First-principles data

A freestanding 1.13 nm thick membrane with (110) surface orientation, made of cobalt disilicide (CoSi2) (space group Fm-3m, no. 225) (6 monolayers) was studied in DFT (r2SCAN) (remark: this method missed its lab check on elements' work functions), where its WF equals 4.96 eV.
Within transition-state theory with Eckart tunneling on CCSD(T)//ωB97X-D3(BJ), the metathesis reaction RhCl(CO)2 + AlH3 → RhH(CO)2 + AlH2Cl in the gas phase (remark: not checked against measurements; in ωB97M-V at 300 °C it's limited by collisions, so only an upper bound; overstated, as the saddle lies below the reactants; the pair may be trapped as a complex; its basis overbinds saddles with such heavy atoms, so the barrier is probably too low) is found to have a base-10 logarithm of the limiting high-pressure rate constant k∞ in cm³ molecule⁻¹ s⁻¹ at 100 °C of -9.4, a base-10 logarithm of the limiting high-pressure rate constant k∞ in cm³ molecule⁻¹ s⁻¹ at 200 °C of -9.3, a base-10 logarithm of the limiting high-pressure rate constant k∞ in cm³ molecule⁻¹ s⁻¹ at 300 °C of -9.3 and a base-10 logarithm of the limiting high-pressure rate constant k∞ in cm³ molecule⁻¹ s⁻¹ at 400 °C of -9.2.
an O-O dimer formed by self-trapped holes (peroxide, defect charge +2) in a-InGaZnO4 prepared at a cooling rate of 3 K/ps (on atoms within a few angstroms of one oxygen site at the valence band top, originally bonded to gallium at 1.82 Å and zinc at 1.89 and 1.90 Å) was studied in DFT (r2SCAN) (remark: a learned potential made the glass; not checked against measurements, and a related check on crystals missed; a single hole may be bound too weakly; one site in one model; includes a lasting rearrangement of the glass), where its (+2/+1) defect level below the bottom of the conduction band equals 1.43 eV and its (+2/+1) defect level above the top of the valence band equals 0.13 eV.
Zr-site B in ordered Hf0.5Zr0.5O2 (space group P2_1, no. 4) (ordered compound, μi set to the pure elements) was studied in hybrid DFT (HSE06) (remark: a hybrid suits this metal reservoir poorly; not checked against measurements), where its energy of defect formation with the Fermi level at the gap centre equals 5.41 eV, its stable charge state q at midgap EF equals -1 e, its defect formation energy ΔHD,q (q = +3, EF = EV) equals 3.81 eV, its defect formation energy ΔHD,q (q = +2, EF = EV) equals 4.91 eV and its defect formation energy ΔHD,q (q = -1, EF = EV) equals 8.28 eV.
one Al atom on free-standing monolayer 1T-PtS2 with two S vacancies, one in each face and as close as they can be was studied in rev-vdW-DF2 on r2SCAN+rVV10 geometries (remark: the same calculation in r2SCAN+rVV10 missed its lab check; the empty opening is metastable; a lower state that displaces an atom of the sheet isn't counted), where its binding energy at the most stable site, relative to the free atom (positive = bound) equals 4.77 eV and its energy of the most strongly bound site measured from the adatom state on the pristine sheet equals -3.04 eV.
Within hybrid DFT (HSE06), Ge DB with Ge_2O backbonding near the Al2O3/Ge(001) interface (0.9 Å into the Ge from interface 1, the upper (001) face of Ge against Al2O3, total charge +1, reaction: Ge-H + H on an anion → bare Ge + H2) (remark: one path at one site in one model; the bonds that change differ from those named; not checked against measurements) is found to have an IS energy vs. isolated DB⁰ + H2(g) + h⁺ at the Ge VBM of -1.17 eV and a saddle-point energy measured from the separated neutral dangling bond, H2 in vacuum and a hole at the valence band maximum of germanium of 0.64 eV.
the gas-phase ion-pair formation e⁻ + HfEtCl3 → HfCl3⁻ + C2H5⁺ + e⁻ was studied in B2GP-PLYP-D3(BJ)//ωB97X-D3(BJ) (remark: not checked against measurements), where its minimum energy thermochemically required for the reaction at 0 K equals 9.95 eV.
An Al atom (in C4H10Al; bonded to 2 C, and to 2 O of the surface) of the adsorbed product of the step O-H* + AlEt3 → O-AlEt2* + C2H6 on hydroxylated (-111) face of monoclinic-phase HfO2 bearing 2.3 terminal and 2.3 bridging OH groups per square nanometer (coverage 0.76 × 10¹⁴ cm⁻²) was studied in HSE06 ΔSCF on r2SCAN+rVV10 geometries (remark: not checked against measurements; the product may have lower forms), where its shift in Al 2p3/2 binding energy from that of Al bonded to 3 C in triethylaluminium vapour equals -1.16 eV.
Vacancy-trapped fluorine in tantalum (Ta) (space group Im-3m, no. 229) was studied in RPBE on rescaled r2SCAN geometries (remark: not checked against measurements), where its common logarithm of the vacancy content per matrix atom that puts half of the F in F–vacancy complexes at 100 °C equals -26.9, its common logarithm of the vacancy content per matrix atom that puts half of the F in F–vacancy complexes at 400 °C equals -15.1 and its common logarithm of the vacancy content per matrix atom that puts half of the F in F–vacancy complexes at 800 °C equals -9.6.
Within binary-encounter-Bethe (BEB) theory on Hartree-Fock orbitals with an ωB97M-V threshold, gaseous AlCl3(NMe3) (name: trichloro(trimethylamine)aluminium) (remark: not checked against measurements) is found to have a peak electron-impact TICS of 21.2 Å² and an E(σ_max) for electron-impact ionization of 74 eV.
Within DFT (r2SCAN), an O atom (bonded to 3 In at 2.08 to 2.28 Å) in amorphous 3:1:1 indium-gallium-zinc oxide (pristine structure from quench run 2) (remark: such values missed their lab check; a learned potential made the glass) is found to have a ¹⁷O quadrupolar coupling constant C_Q of 4.24 MHz and an asymmetry parameter η of the electric field gradient tensor of 0.03.
carbon at the (001) twist boundary (Σ5) of fcc copper (interstitial segregant, 3.13 atoms/nm² of boundary) was studied in r2SCAN + Landauer transport (remark: this method missed its lab check on pure metals' clean boundaries; the solute changed the boundary's structure; may not be converged), where its solute-induced increase in specific grain boundary resistance equals 0.329 fΩ m², its specific resistance equals 0.487 fΩ m², its mean electron reflectivity equals 35.0 % and its Landauer conductance per unit area equals 0.7188 ×10¹⁵ S/m².
missing O atom near the interface of amorphous Al2O3 with amorphous SiO2 (3-coordinated site (all Al) in amorphous Al2O3, 2.1 Å away from interface 2) was studied in HISS (remark: one site in one model; a metastable level in HSE06; includes a wider rearrangement of the stack; not converged with the cell's size; a lower structure may be missing; the same calculation in HSE06 missed its lab check), where its E(+2/+1) − EV, with EV of amorphous Al2O3 equals 4.46 eV.
the reaction cyclo[C(CHCH2)CHCHCHCHCH]* → cyclo[C(CHCH)CHCHCHCHCH]* + H* on Mo(321) was studied in rev-vdW-DF2 (remark: not checked against measurements), where its ΔEr (each adsorbed species calculated separately) equals -0.24 eV.
A complex of a substitutional Sn impurity and a substitutional Pt impurity in diamond cubic silicon (spin state with total moment 0 μB for defect charge 0 and 1 μB for defect charge -1) was studied in DFT (r2SCAN) (remark: the spin is unsure; such barriers missed their lab check, and real ones can be far lower), where its classical electron trapping barrier from configuration-coordinate potential energy curves, defect charge 0 before capture equals 0.02 eV, its Marcus-theory energy barrier to electron capture, initial charge 0 equals 0.02 eV and its Marcus-theory energy barrier to hole capture, initial charge -1 equals 1.21 eV.
BHOC(CF3)(CHC(CF3)(O))/Rh(211) was studied in rev-vdW-DF2 (remark: this method missed its lab check; some starts fell apart, so it may be short-lived), where its formation energy with respect to gaseous BH3, H2O, CH4, HF and H2 equals 5.55 eV.